Computed values

InGa4N5 (I-4); PET-OMAD-S (machine-learned potential); bulk modulus 168 GPa
ScO2 (C2/m), -1.5% uniaxial strain along [100]; BLYP (remark: without LO-TO splitting); top optical phonon 848 cm-1
Co2NiSi3P6 (No. 5), P = 8 GPa; MACE-MPA-0 (machine-learned potential); lowest optical phonon at the zone centre (negative if imaginary) 59.59 cm⁻¹
FeNi3S4 (No. 215); DFT (r2SCAN) (remark: doubtful); density 4.377 g/cm³; mean distance to the nearest neighbour 2.192 Å; lattice constant a 5.151 Å; mean distance from the Fe site to its 4 nearest neighbours 2.179 Å
Mg2Zn3CdS2Se4 (P1), -4.5% biaxial strain in the (100) plane, other dimensions held; DD-RSH-CAM; computed band gap 3.7 eV
Cd4AsPAt2 (No. 82); DFT (PBEsol); longitudinal speed of sound in a polycrystal 2.829 km/s; transverse speed of sound in a polycrystal 1.300 km/s; elastic Debye temperature 135.9 K
ZrV2B2 (I4/mmm); RPA@r2SCAN (remark: doubtful: it includes the strain energy of another functional's geometry); energy of formation -0.6 eV/atom
Pd2InSn (No. 123); N12; density of states within about 0.2 eV of the Fermi level 0.321 states/eV per atom; Drude plasma energy (mean over directions) 6.550 eV; Drude plasma energy (in the basal plane) 6.770 eV; Drude plasma energy (along c) 6.086 eV; resistivity times mean free path, ρλ (mean over directions) 11.24 10⁻¹⁶ Ω m²; resistivity times mean free path, ρλ (in the basal plane) 10.62 10⁻¹⁶ Ω m²
BaPdLi2 (No. 166); DFT (PBEsol); computed band gap 0.0 eV
InGa4P4Sb (No. 160); PET-MAD-S 1.6 (machine-learned potential); lowest optical phonon at the zone centre (negative if imaginary) 37.51 cm⁻¹
KScS2 (No. 164); DFT (PBEsol); bulk modulus 52 GPa
Sc3RuAg2 (No. 123), [001] axis strained uniaxially by -1%; DFT (r2SCAN); volume 19 Å³/atom
Mg2BeO3 (No. 9); DFT (PBEsol) (remark: doubtful); hole mass (harmonic mean over directions) 1.132 m_e
Zn2Sn2Se3Te (No. 8); DFT (r2SCAN); energy of formation -0.5 eV/atom
Sr5MgSe4S2 (No. 12); PET-MAD-S 1.6 (machine-learned potential); volume 28 Å³/atom
Pb2GeTe2F2 (No. 115); rSCAN (remark: doubtful: the gap is so narrow that the bands may be crossed or inverted); computed band gap 0.1 eV